First-principles data

elementary step cyclo[C(CH3)CH(O)CHCCH]* + O* -> cyclo[C(CH3)CCCHCH(O)]* + OH* on the Ir(100) surface; RPBE//rev-vdW-DF2 (remark: not checked against measurements); surface reaction energy ΔE, each adsorbate in its own cell: -0.12 eV
dissociation of adsorbed NH into adsorbed H and N on Al-terminated NiAl(100); optB88-vdW//rev-vdW-DF2 (remark: not checked against measurements); surface reaction energy ΔE, each adsorbate in its own cell: -0.27 eV
reaction Rh(CH2CHCHCH2)(Cp)* → Rh(Cp)* + CH2CHCHCH2* on Rh(100); r2SCAN+rVV10//rev-vdW-DF2 (remark: this method puts whole depositions too far uphill; an adsorbate's ring lies on the surface, and has nearly left its metal); surface reaction energy ΔE, each adsorbate in its own cell: -0.36 eV
bare α-Al2O3(0001), reaction SiH4 → SiH3* + H* (dissociative adsorption), lateral cell size 1.37 nm²; r2SCAN+rVV10 (remark: not checked against measurements; other bonds change too); reaction energy ΔE (separated reactants → product): -2.13 eV
reaction HfCp2(NH)Cl* → HfCp2NCl* + H* on Hf/N-terminated HfN(100); optB88-vdW//rev-vdW-DF2 (remark: this method puts whole depositions too far uphill); surface reaction energy ΔE, each adsorbate in its own cell: 0.10 eV
unpassivated GaP(110) surface, etch step *PH2 + *PH → *P + PH3(g) (PH3 forming from PH2 and a neighbouring PH; once the site has reacted with 3 HBr), 1.25 nm² slab model; rev-vdW-DF2//r2SCAN+rVV10 (remark: not checked against measurements; other bonds change too; the initial surface may have a lower form); reaction energy (to the separated products, at the best site found): 0.62 eV
hydroxylated β-Ga2O3(010), with 5.8 terminal OH and 5.8 bridging OH per nm², reaction O-H* + Ta(NMe2)5 → O-Ta(NMe2)4* + HNMe2 (first ligand exchange), 1.37 nm² cell; RPBE//r2SCAN+rVV10 (remark: not checked against measurements; other bonds change too); ΔE_rxn from the separated reactants to the separated products: 0.92 eV; reaction energy excluding product desorption (separated reactants to adsorbed products): 1.16 eV; desorption energy of the volatile product: -0.24 eV
elementary step HCO* → CH* + O* on δ-phase Ni2Si(100) in the b < a < c axis setting (Ni termination) with Si pre-adsorbed at 15.3 per nm², lateral cell area: 1.05 nm²; optB88-vdW//rev-vdW-DF2 (remark: not checked against measurements); surface reaction energy ΔE, each adsorbate in its own cell: -1.99 eV
α-cristobalite SiO2(101) with a single-silanol density of 4.9 nm⁻², reaction O-Zr(C5H5)(NMe2)2* + H2 → O-ZrH(C5H5)(NMe2)* + HNMe2 (co-reactant's ligand exchange; following O-H* + ZrCp(NMe2)3 → O-Zr(C5H5)(NMe2)2* + HNMe2; the grafted Zr is bonded to one O of the surface), lateral cell size 1.63 nm²; RPBE//r2SCAN+rVV10 (remark: not checked against measurements; other bonds change too); ΔE_rxn (separated reactants → separated products): -0.60 eV; energy change on going from infinitely separated reactants to surface-bound products, before any desorb: 0.43 eV
reaction Cu(Cp)* → Cu(cyclo[CCHCHCHCH])* + H* on Al/Cu-terminated η2-CuAl(001) (axes b < c < a); RPBE//rev-vdW-DF2 (remark: this method puts whole depositions too far uphill); surface reaction energy ΔE, each adsorbate in its own cell: 0.35 eV
*CH3C(N)NCH2O → *CH3C(N)NCH2 + *O over Cu(111); rev-vdW-DF2 (remark: not checked against measurements); surface reaction energy ΔE, each adsorbate in its own cell: 0.56 eV
La2Si2O7 (amorphous), reaction La-O + HCl → La-Cl + H-O of one molecule with one La-O bond, site: one bond selected for low TS energy, length: 2.41 Å, attacked La neighbours: 7 O, leaving O neighbours: 1 Si + 2 La, angles to the bond at O: 97°, 121°; r2SCAN+rVV10 (remark: this method missed its lab check on reaction energies; a learned potential made the glass; other bonds change too; the search is unsure in glasses with a metal; the molecule falls apart with no barrier; the attacked bond doesn't fully break); reaction energy relative to the gas-phase molecule and the pristine glass (negative = exothermic): -1.45 eV
CH3CH(CH3)NH2* → CH3CH(CH3)NH* + H* step on the (101) face of Al/Cu-terminated θ-CuAl2; r2SCAN+rVV10//rev-vdW-DF2 (remark: not checked against measurements); surface reaction energy ΔE, each adsorbate in its own cell: -0.41 eV
Si(110) with a monolayer of H (one on each outermost Si atom), etch step (*Si)(*SiH)2SiI + I2(g) → (*SiH)2SiI2 + *SiI (I2 breaking the Si-Si back bond), 1.25 nm² slab model; r2SCAN+rVV10 (remark: not checked against measurements; a ligand bridges two atoms, which the equation doesn't show; other bonds change too); product energy relative to the separated reactants: 0.62 eV
Ge(001)-(2×1):H surface, apart from the reacting sites, reaction GeH2* → Ge* + H2(g) (elimination from an adsorbed fragment; the group's H leaves with one of its own H atoms) bridging neighbouring atoms of two dimers in one row (Ge and Ge), lateral cell area of 2.56 nm²; HSE06-D3(BJ)//r2SCAN+rVV10 (remark: not checked against measurements); overall reaction energy, products separated: 0.58 eV; pre-desorption reaction energy (to adsorbed products): 0.55 eV; desorption energy of the volatile product: 0.04 eV
reaction Ni(tmeda)* → Ni* + tmeda* on Si-terminated NiSi2(111) precovered with 15.6 Ni per nm², 1.15 nm² cell, tmeda: tetramethylethylenediamine; rev-vdW-DF2 (remark: this method puts whole depositions too far uphill); surface reaction energy ΔE, each adsorbate in its own cell: -0.06 eV
CH3I* → CH3* + I* on the Si/Ti-terminated C54-TiSi2(131) surface (lattice parameters a < b < c); optB88-vdW//rev-vdW-DF2 (remark: not checked against measurements); surface reaction energy ΔE, each adsorbate in its own cell: -1.55 eV
the reaction HI* → H* + I* on Ru(0001) precovered with 11.8 O per nm², 1.02 nm² cell; RPBE//rev-vdW-DF2 (remark: not checked against measurements); surface reaction energy ΔE, each adsorbate in its own cell: -0.61 eV
the reaction Co(tmeda)Cl2* → Co(tmeda)Cl* + Cl* on Co/Si-terminated CoSi2(110), tmeda: tetramethylethylenediamine; RPBE//rev-vdW-DF2 (remark: this method puts whole depositions too far uphill); surface reaction energy ΔE, each adsorbate in its own cell: -0.85 eV
the reaction Ti(CH3NCH2)(N(CH3)2)* → Ti(N(CH3)2)* + CH3NCH2* on Si/Ti-terminated Ti5Si3(0001); optB88-vdW//rev-vdW-DF2 (remark: this method puts whole depositions too far uphill; the program warned about an electronic state); surface reaction energy ΔE, each adsorbate in its own cell: 0.48 eV
*HN(CH3)2 → *N(CH3)2 + *H over Pt(111); RPBE//rev-vdW-DF2 (remark: not checked against measurements); surface reaction energy ΔE, each adsorbate in its own cell: 0.88 eV
the reaction Si3H8* → SiH3SiH2SiH2* + H* on Si-terminated NbSi2(10-12) precovered with 3.9 N(CH3)2 per nm², 1.53 nm² cell; r2SCAN+rVV10//rev-vdW-DF2 (remark: not checked against measurements; an adsorbed state may be short-lived; it may split as it lands; the layer rearranges into a higher form than its reference, and a lower one may exist; an adsorbate has partly split); surface reaction energy ΔE, each adsorbate in its own cell: -0.78 eV
threefold-coordinated (sp²) amorphous BN, reaction B-N + HCl → B-Cl + H-N of one molecule with one B-N bond, attack on the B of an BN3 unit at one 1.44 Å bond chosen for a low saddle point, leaving N shared by 3 B at 106° and 112° to that bond; PBE0-D3(BJ) on r2SCAN+rVV10 geometries (remark: the same calculation in r2SCAN+rVV10 missed its lab check on reaction energies; the glass is a bond-switching model); reaction energy relative to the gas-phase molecule and the pristine glass (negative = exothermic): -1.31 eV
hydroxylated HfO2(001) of the monoclinic phase, with 7.6 bridging OH groups per nm², reaction O-H* + O-Mg(C5H5)* → (O)2Mg* + CpH (later ligand exchange; following O-H* + MgCp2 → O-Mg(C5H5)* + CpH; the grafted Mg is bonded to two O and one OH of the surface), lateral cell size 1.06 nm²; RPBE//r2SCAN+rVV10 (remark: not checked against measurements); energy of reaction including desorption of the gaseous product: 1.55 eV; ΔE (reaction, separated products, best site found): 0.25 eV; energy of reaction to the adsorbed products, without desorption: 0.98 eV; energy of desorption of the volatile reaction product: 0.57 eV
H-terminated 3C-SiC(001)-(2×1), reaction NH2(g) + H* → NH3(g) (abstraction by a radical) at a surface Si atom, lateral cell area of 1.52 nm²; r2SCAN+rVV10 (remark: not checked against measurements); ΔE_rxn from the separated reactants to the separated products: -1.08 eV; reaction energy excluding product desorption (separated reactants to adsorbed products): -1.21 eV; desorption energy of the volatile product: 0.12 eV
reaction RuF* → Ru* + F* on Ru/Si-terminated CsCl-type RuSi(110) precovered with 14.4 Ru per nm², lateral cell area: 0.97 nm²; optB88-vdW//rev-vdW-DF2 (remark: this method puts whole depositions too far uphill; the surface itself rearranges; the program warned about an electronic state); surface reaction energy ΔE, each adsorbate in its own cell: -0.07 eV
hydrogenated amorphous silicon carbide (a-SiC:H, 42 at.% H, Si40C44H60 cell), reaction Si-C + CH3OH → Si-OCH3 + H-C of one molecule with one Si-C bond, attack at Si in 4-fold C coordination, breaking a typical 1.89 Å bond to C, which has 2 H and 2 Si nearest neighbors and bond angles of 105°, 107° and 115° with that bond; PBE0-D3(BJ) on r2SCAN+rVV10 geometries (remark: the same calculation in r2SCAN+rVV10 missed its lab check on reaction energies; the glass is a bond-switching model; other bonds change too); reaction energy relative to the gas-phase molecule and the pristine glass (negative = exothermic): 1.48 eV
elementary step MoO(OH)Br2* → MoOBr2* + OH* over Mo/Si-terminated MoSi2(110) (tetragonal phase); RPBE//rev-vdW-DF2 (remark: this method puts whole depositions too far uphill); surface reaction energy ΔE, each adsorbate in its own cell: 0.17 eV
CH2C(O)CHCCH(ads) → CH2C(O)CHCC(ads) + H(ads) on RuAl(110) with mixed Al/Ru termination; RPBE//rev-vdW-DF2 (remark: not checked against measurements); surface reaction energy ΔE, each adsorbate in its own cell: -0.10 eV
elementary step N2O* → N2* + O* on Mo(110) precovered with 2.3 cyclopentadienyl groups per nm², lateral cell area: 1.75 nm²; RPBE//rev-vdW-DF2 (remark: not checked against measurements; an adsorbed state may be short-lived; it may split as it lands); surface reaction energy ΔE, each adsorbate in its own cell: -2.69 eV
OH-terminated amorphous InGaZnO4 (6.9 OH nm⁻²), reaction O-InEt2* + H2O → O-InEt(OH)* + C2H6 (co-reactant's ligand exchange; following O-H* + InEt3 → O-InEt2* + C2H6; the grafted In is bonded to two O of the surface), lateral cell size 1.16 nm²; HSE06-D3(BJ)//r2SCAN+rVV10 (remark: not checked against measurements; one patch of a glass that a learned potential made; other bonds change too); ΔE_rxn (separated reactants → separated products): -0.46 eV; energy change on going from infinitely separated reactants to surface-bound products, before any desorb: -0.82 eV; energy of desorption of the volatile reaction product: 0.36 eV
dissociation of adsorbed Ti(CH3)Cl into Ti(CH3)* and Cl* on Al-terminated Al3Ti(110) bearing 5.7 Al(CH3) per nm², lateral cell area: 1.4 nm²; rev-vdW-DF2 (remark: this method puts whole depositions too far uphill; an adsorbed state may be short-lived; the layer has a lower arrangement that the search missed; the search may have missed a lower arrangement of the layer); surface reaction energy ΔE, each adsorbate in its own cell: 0.23 eV